Simulation summary

compound; case; theory; remark; H-N distance at the transition state (a bond that the reaction forms) [Å]; Zr-O distance at the transition state (a bond that the reaction forms) [Å]; O-H distance at the transition state (a bond that the reaction breaks) [Å]; Zr-N distance at the transition state (a bond that the reaction breaks) [Å]; lower bound on the transition state's imaginary frequency [cm-1]
hydroxylated (101) surface of α-cristobalite SiO₂, 4.9 OH nm⁻², all single silanols; reaction O-H* + ZrCp(NMe2)3 → O-Zr(C5H5)(NMe2)2* + HNMe2 (first ligand exchange), 1.63 nm² surface cell; r²SCAN+rVV10; the saddle covers only a later part of the step; 1.04; 2.92; 1.78; 2.33; 56